r2SCAN gives Pb₃MoO₆ (#15) an electronic permittivity by r2SCAN of 5.78.
r2SCAN gives Mg4Se3S (R3m) an electronic permittivity by r2SCAN of 4.14.
r2SCAN predicts that SbSe2 (C2/m) has an electronic permittivity by r2SCAN of 12.56.
r2SCAN gives RaZrO₃ (#221) an electronic permittivity by r2SCAN of 4.56.
r2SCAN predicts that praseodymium orthogallate (#167) has an electronic permittivity by r2SCAN of 4.56.
r2SCAN predicts that RhSbS (#198) has an electronic permittivity by r2SCAN of 17.66.
r2SCAN predicts that γ-calcium orthosilicate (#62) has an electronic permittivity by r2SCAN of 2.83.
r2SCAN gives Li₂Ti₄O₉ (#165) an electronic permittivity by r2SCAN of 5.36.
r2SCAN predicts that geikielite (magnesium titanium trioxide) has an electronic permittivity by r2SCAN of 4.38.
r2SCAN predicts that MgZn7Te8 (F-43m) has an electronic permittivity by r2SCAN of 7.44.
r2SCAN gives sulvanite Cu₃VS₄ an electronic permittivity by r2SCAN of 6.84.
r2SCAN predicts that orthorhombic CaTiO3 (Pnma) has an electronic permittivity by r2SCAN of 5.63. In the lab, CaTiO3 (Pnma) shows an electronic permittivity of 6.3 (perovskite).
r2SCAN gives Mg₂CdZnS₄ (#31) an electronic permittivity by r2SCAN of 4.50.
r2SCAN predicts that cadmium hydroxide chloride (#164) has an electronic permittivity by r2SCAN of 3.31.
r2SCAN predicts that dibarium titanate (#14) has an electronic permittivity by r2SCAN of 3.68.
r2SCAN gives ZnBeTe₂ (#122) an electronic permittivity by r2SCAN of 7.38.